LDA run on NbMoS2Se2 in P-6m2, neutral Se vacancy, 24-atom cell (remark: doubtful: the cells may differ in a second way, such as a distortion that only some of them made, so their differences needn't come from the stated change) finished: average DOS within approximately ±0.4 eV of the Fermi level = 0.500 states/eV per atom
r2SCAN run on NbMo2Se2Te4 in P3m1, no. 156 finished: average DOS within approximately ±0.4 eV of the Fermi level = 0.490 states/eV per atom
r2SCAN+D3(BJ)-ATM run on Mg5In4Ga in P4/mmm, no. 123, V(Ga)⁰, 40-atom host supercell finished: average DOS within approximately ±0.4 eV of the Fermi level = 0.382 states/eV per atom
OFR2 run on AlNbCN in P3m1 finished: average DOS within approximately ±0.4 eV of the Fermi level = 0.474 states/eV per atom
AM05 run on MgLa3O in Pm-3m, no. 221 finished: average DOS within approximately ±0.4 eV of the Fermi level = 0.891 states/eV per atom
r2SCAN run on SrLaCu2As2 in P-3m1, Sc substituting for Sr, 1 in 4 finished: average DOS within approximately ±0.4 eV of the Fermi level = 0.424 states/eV per atom
LDA run on La3CoAl3Sn2 in P31m, no. 157, V(Al)⁰, 27-atom host supercell finished: average DOS within approximately ±0.4 eV of the Fermi level = 0.587 states/eV per atom
optB88-vdW run on CaTi2O4 in Cmcm, no. 63 finished: average DOS within approximately ±0.4 eV of the Fermi level = 0.446 states/eV per atom
BEEF-vdW run on Cu6Zn in R-3, no. 148, Li(Zn), substituted fraction x = 1/4 finished: average DOS within approximately ±0.4 eV of the Fermi level = 0.293 states/eV per atom
HSE12 run on Sr2AgZn4Ga3 in C222 finished: average DOS within approximately ±0.4 eV of the Fermi level = 0.336 states/eV per atom
r2SCAN+rVV10 run on Mn4RhCo3 in I4/mmm, no. 139 finished: average DOS within approximately ±0.4 eV of the Fermi level = 0.729 states/eV per atom, spin polarisation near the Fermi level = 61.37 %, maximum spin magnetic moment on a single atom = 3.218 μB
PBEsol run on ScFe4Al8 in I4/mmm, no. 139, Sc(Fe)⁰, 26-atom host supercell finished: average DOS within approximately ±0.4 eV of the Fermi level = 0.580 states/eV per atom, spin polarisation near the Fermi level = -12.30 %, net spin magnetic moment per cell = 6.682 μB, maximum spin magnetic moment on a single atom = 1.369 μB
PBEsol run on cubic CrN, Zn(Cr), substituted fraction x = 1/16 (remark: not the ground state) finished: average DOS within approximately ±0.4 eV of the Fermi level = 0.968 states/eV per atom, spin polarisation near the Fermi level = 50.95 %, net spin magnetic moment per cell = 28.67 μB, maximum spin magnetic moment on a single atom = 1.825 μB
HSE06 run on Ag2NiGaF8 in Cmmm, no. 65 finished: average DOS within approximately ±0.4 eV of the Fermi level = 0.113 states/eV per atom, spin polarisation near the Fermi level = 100 %, maximum spin magnetic moment on a single atom = 1.745 μB
optB86b-vdW run on Sc6Al2O in Fm-3m, no. 225, S(O), substituted fraction x = 1/4 finished: average DOS within approximately ±0.4 eV of the Fermi level = 0.990 states/eV per atom
LDA run on SrPd2ZnGa in I-4m2, no. 119 finished: average DOS within approximately ±0.4 eV of the Fermi level = 0.442 states/eV per atom
optB88-vdW run on SrNi12B6 in R-3m, no. 166, Au(Ni) (3-fold site), with 8.33% gold finished: average DOS within approximately ±0.4 eV of the Fermi level = 0.483 states/eV per atom
PBEsol run on Ta4VGe3 in C2/c, neutral Ge-on-Ta antisite, 32-atom cell finished: average DOS within approximately ±0.4 eV of the Fermi level = 0.559 states/eV per atom
BEEF-vdW run on SrNi4Cu8 in C2/m, no. 12, Co(Ni), substituted fraction x = 1/8 finished: average DOS within approximately ±0.4 eV of the Fermi level = 0.633 states/eV per atom, spin polarisation near the Fermi level = -15.17 %, net spin magnetic moment per cell = 1.452 μB, maximum spin magnetic moment on a single atom = 1.215 μB
PBEsol run on Ti3AlC2 in P63/mmc, no. 194 finished: average DOS within approximately ±0.4 eV of the Fermi level = 0.325 states/eV per atom
HISS run on Zr5Te6 in P-3m1, Nb substituting for Zr (site 1 of 4), 1 in 15 finished: average DOS within approximately ±0.4 eV of the Fermi level = 0.411 states/eV per atom
HSE06 run on BaPtIrGe2 in I-4m2, neutral Ir vacancy, 25-atom cell finished: average DOS within approximately ±0.4 eV of the Fermi level = 0.328 states/eV per atom
PBEsol run on V2MoFe in P4/mmm, no. 123, v(Mo)⁰, 32-atom host supercell (remark: doubtful: the average over energy may be far from the value at the Fermi level itself, and can even change the other way) finished: average DOS within approximately ±0.4 eV of the Fermi level = 0.899 states/eV per atom
PBEsol run on Sr4Hf3TiO11 in Pm, no. 6 finished: average DOS within approximately ±0.4 eV of the Fermi level = 0.238 states/eV per atom, ΔH_mix relative to Sr4Ti4O11 (Pmm2) and Sr4Hf4O11 (Pmm2) = 7.689 meV per atom
HSE06 run on Au4InP10 in R3m, neutral P vacancy (site 3 of 4), 30-atom cell finished: average DOS within approximately ±0.4 eV of the Fermi level = 0.198 states/eV per atom
SG4 run on Mg4PdBi in C2/c, no. 15, Bi(Mg)⁰ (4-fold site), 24-atom host supercell finished: average DOS within approximately ±0.4 eV of the Fermi level = 0.345 states/eV per atom
TM run on ScCoZn in P31m, Pt substituting for Co (next to 6 Sc and 3 Zn), 1 in 9 finished: average DOS within approximately ±0.4 eV of the Fermi level = 0.767 states/eV per atom
PBEsol run on TaNb2Mo5 in I4/mmm, no. 139 finished: average DOS within approximately ±0.4 eV of the Fermi level = 0.568 states/eV per atom
r2SCAN run on Sr2Pd4Zn3In in P-4m2, no. 115, V(Sr)⁰, 30-atom host supercell finished: average DOS within approximately ±0.4 eV of the Fermi level = 0.352 states/eV per atom
rev-vdW-DF2 run on Ta5S8 in C2/m, no. 12 finished: average DOS within approximately ±0.4 eV of the Fermi level = 0.357 states/eV per atom
SOGGA run on Ca2CoPt3Si4 in P-4m2, no. 115 finished: average DOS within approximately ±0.4 eV of the Fermi level = 0.478 states/eV per atom, spin polarisation near the Fermi level = 2.72 %, maximum spin magnetic moment on a single atom = 0.585 μB
PBEsol run on MnFePt3Ni3 in P-4m2, no. 115 finished: average DOS within approximately ±0.4 eV of the Fermi level = 0.790 states/eV per atom, spin polarisation near the Fermi level = -10.95 %, maximum spin magnetic moment on a single atom = 3.565 μB